Computed values

With a mean-field microkinetic model on r2SCAN+rVV10//rev-vdW-DF2 (worse than guessing on published processes), we obtain for thermal MoSi2 ALD on Si-terminated hexagonal MoSi2(10-11) using a MoI4/SiH3N(CH3)2 pulse sequence (doses: 10 Pa for 2 s then 100 Pa for 10 s, with 5 s purges) (remark: this model missed its lab check; growth from the precursor alone may be false; saturation is unsure, as dense layers rebuild the surface; no growth of MoSi2; that may be false, as this functional puts deposition too far uphill) a net growth per cycle (GPC) of Mo at 100 °C of 0.00 atoms/nm² and a net growth per cycle (GPC) of Si at 100 °C of 0.00 atoms/nm².